{"formula": "a-InGaZnO4 (low density, 4.75 g/cc)", "case": "O atom (neighbours In at 2.08 Å (which has 4 O), In at 2.09 Å (5 O), In at 2.13 Å (3 O); 2.43 Å from the defect) at an O vacancy (charge 0; the missing O was bonded to 2 In and 1 Ga; nearest metals In at 1.5 Å, Ga at 1.7 Å, Zn at 2.5 Å, In at 2.7 Å and Ga at 3.0 Å), 1 eV broadening, energy scale calibrated to ZnO's measured peak", "xc": "r²SCAN with half a core hole", "remark": "such values missed their lab check; a learned potential made the glass; includes a lasting rearrangement of the glass", "photon energy at which the O K-edge absorption cross section first reaches 0.25 Mb [eV]": 531.37, "center of gravity of the O K-edge absorption from 528 to 548 eV [eV]": 538.24, "O K-edge NEXAFS peak position (1st of 4) [eV]": 533.0, "hν at the 2nd of 4 O K-edge absorption maxima [eV]": 536.8, "energy of the 3rd of 4 peaks in the O K-edge XAS spectrum [eV]": 538.8, "photon energy of the 4th of 4 absorption maxima at the oxygen K edge [eV]": 544.9}